{"formula": "Ba9Sb3N2", "sg": "P-3m1", "xc": "r²SCAN+rVV10", "n(Ba 5p) per atom summed over filled states": 6.0, "barium 5p band centre (filled states only, Fermi level at zero) [eV]": -14.65, "n(Sb 5s) per atom summed over filled states": 1.8, "antimony 5s band centre (filled states only, Fermi level at zero) [eV]": -9.29, "n(Sb 5p) per atom summed over filled states": 4.8, "antimony 5p band centre (filled states only, Fermi level at zero) [eV]": -2.53}
{"formula": "TiNb2Sb", "sg": "Ama2", "xc": "r2SCAN", "n(Sb 5p) per atom summed over filled states": 3.5, "antimony 5p band centre (filled states only, Fermi level at zero) [eV]": -4.14}
{"formula": "BiInZr4N2", "sg": "P-6m2", "xc": "r2SCAN", "n(Zr 4d) per atom summed over filled states": 2.8, "zirconium 4d band centre (filled states only, Fermi level at zero) [eV]": -2.93, "n(In 5s) per atom summed over filled states": 1.2, "indium 5s band centre (filled states only, Fermi level at zero) [eV]": -5.67, "n(In 5p) per atom summed over filled states": 2.2, "indium 5p band centre (filled states only, Fermi level at zero) [eV]": -2.61}
{"formula": "Ac2N2Se", "sg": "C2/c", "xc": "r2SCAN", "n(Se 4p) per atom summed over filled states": 4.5, "centroid of the occupied Se 4p PDOS (E_VBM = 0) [eV]": -3.19}
{"formula": "Pd13Si2", "sg": "P-1", "xc": "r2SCAN", "n(Pd 4d) per atom summed over filled states": 9.3, "palladium 4d band centre (filled states only, Fermi level at zero) [eV]": -2.65, "n(Si 3p) per atom summed over filled states": 2.5, "silicon 3p band centre (filled states only, Fermi level at zero) [eV]": -4.72}
{"formula": "Mo4TaSe10", "sg": "P1", "xc": "r²SCAN+rVV10", "n(Ta 5d) per atom summed over filled states": 4.0, "n(Mo 4d) per atom summed over filled states": 5.2, "molybdenum 4d band centre (filled states only, Fermi level at zero) [eV]": -2.64, "n(Se 4p) per atom summed over filled states": 4.2, "selenium 4p band centre (filled states only, Fermi level at zero) [eV]": -3.15}
{"formula": "LaCuGa6", "sg": "P4/mmm", "xc": "r2SCAN", "n(Ga 4s) per atom summed over filled states": 1.0, "gallium 4s band centre (filled states only, Fermi level at zero) [eV]": -6.95, "n(Ga 4p) per atom summed over filled states": 2.1, "gallium 4p band centre (filled states only, Fermi level at zero) [eV]": -3.81}
{"formula": "Ce2GeNbN5", "sg": "Cmc21", "xc": "r2SCAN", "n(Ce 5d) per atom summed over filled states": 1.5, "cerium 5d band centre (filled states only, Fermi level at zero) [eV]": -4.11, "n(Ce 4f) per atom summed over filled states": 1.1, "cerium 4f band centre (filled states only, Fermi level at zero) [eV]": -1.09, "n(Ge 4s) per atom summed over filled states": 0.7, "germanium 4s band centre (filled states only, Fermi level at zero) [eV]": -10.38}